rhombohedral GaHf2C (R-3m) was studied in DFT (PBEsol), where its electrical resistivity at 300 K equals 15.8 micro-ohm cm. orthorhombic IrPdGe2 (Pmc2_1) was studied in DFT (r2SCAN), where its electrical resistivity at 300 K equals 24.3 micro-ohm cm. WP2 (C2/m) (+3.6% shear strain between [100] and [010]) was studied in DFT (PBEsol), where its electrical resistivity at 300 K equals 46.3 micro-ohm cm. Within DFT (r2SCAN), LiHf4InC2 (P-6m2) is found to have an electrical resistivity at 300 K of 28.0 micro-ohm cm. Within DFT (r2SCAN), monoclinic GaLa4PS2 (P2/m) (constrained to the Y4GaPS2 lattice) is found to have an electrical resistivity at 300 K of 51.5 micro-ohm cm. Within DFT (PBEsol), HfTi2Al4 (I4/mmm) is found to have an electrical resistivity at 300 K of 31.6 micro-ohm cm. cubic AlAgPdHf (F-43m) was studied in DFT (r2SCAN), where its electrical resistivity at 300 K equals 37.1 micro-ohm cm. Within DFT (PBEsol), tetragonal GaPtLaMg2 (I4mm) is found to have an electrical resistivity at 300 K of 23.1 micro-ohm cm. hexagonal CuAu5 (P-62m) (constrained to the Au5Ag lattice) was studied in DFT (PBEsol), where its electrical resistivity at 300 K equals 5.0 micro-ohm cm. SrAu2Cd (R-3m) (on the lattice of SrAu2In) was studied in DFT (r2SCAN), where its electrical resistivity at 300 K equals 12.7 micro-ohm cm. Within DFT (r2SCAN), hexagonal ZrTaCN (P6_3mc) (constrained to the TaNbCN lattice) is found to have an electrical resistivity at 300 K of 25.4 micro-ohm cm. trigonal SnNiAuIn (P3m1) (under biaxial strain of +0.75% in the (11-20) plane) was studied in DFT (PBEsol), where its electrical resistivity at 300 K equals 8.7 micro-ohm cm. Within DFT (PBEsol), A15 NiV3 is found to have an electrical resistivity at 300 K of 112.2 micro-ohm cm. Within DFT (r2SCAN), Ba2SrZn (P4/mmm) is found to have an electrical resistivity at 300 K of 51.3 micro-ohm cm. V2MoIr (Fm-3m) was studied in DFT (r2SCAN), where its electrical resistivity at 300 K equals 47.7 micro-ohm cm. Within DFT (PBEsol), trigonal PdTiTe4 (P-3m1) is found to have an electrical resistivity at 300 K of 48.9 micro-ohm cm.